First-principles data

Al–Br bond cleavage in adsorbed AlBr on Mo(321), leaving Al* and Br* / rev-vdW-DF2 / Al-Br distance in the transition state (breaking bond): 3.20 Å / magnitude of the transition state's imaginary frequency (rigid slab): 28 cm-1 / net Bader charge on the adsorbate in the transition state: 0.02 e / zero-point correction to the forward barrier: 0.00 eV
AlBrI_ads → AlI_ads + Br_ads on aluminum-terminated Al3Ta(110) / rev-vdW-DF2 / Al-Br distance in the transition state (breaking bond): 3.35 Å / magnitude of the transition state's imaginary frequency (rigid slab): 46 cm-1 / zero-point correction to the forward barrier: -0.01 eV